DFT results

r²SCAN predicts that RhRuF6 (rhodium ruthenium fluoride) in R-3, #148 has a mean onsite force constant of the rhodium atoms of 517 N/m, a mean onsite force constant of the ruthenium atoms of 533 N/m and a mean onsite force constant of the fluorine atoms of 159 N/m.

r²SCAN predicts that SrSi2-type BaSi2 has a mean onsite force constant of the barium atoms of 65 N/m and a mean onsite force constant of the silicon atoms of 110 N/m.

r2SCAN+U predicts that 4H-BaSrMn2O6 has a mean onsite force constant of the barium atoms of 121 N/m, a mean onsite force constant of the strontium atoms of 82 N/m, a mean onsite force constant of the manganese atoms of 436 N/m and a mean onsite force constant of the oxygen atoms of 191 N/m.

r2SCAN+rVV10 predicts that Ge5F12 in P21/c, #14 has a mean onsite force constant of the germanium atoms of 262 N/m and a mean onsite force constant of the fluorine atoms of 125 N/m.